First-principles data

Within HSE06, SnHgAg₂S₂Te₂ in Fmm2 is found to have a formation energy of -0.3 eV/atom.

Sc2ZnSb in Amm2 was studied in PET-OMAD-S (machine-learned potential), where its formation energy equals -0.6 eV/atom.

MgScPtZn intermetallic in F4̄3m was studied in r2SCAN, where its formation energy equals -0.8 eV/atom.

SrMg₂Cu₂ intermetallic in I4/mmm was studied in optB88-vdW, where its formation energy equals -0.1 eV/atom.